With the study of a defect in HSE06 (with r²SCAN+rVV10's lattice and size correction), we obtain for Mn on the In site (Mn_In) in ScInTe3 in Cmc21, orthorhombic a HSE06 acceptor ionisation energy of the defect, measured from the top of the valence band of 0.02 eV and an ionisation energy of the defect's deepest level with respect to the nearer band edge (HSE06) of 0.02 eV.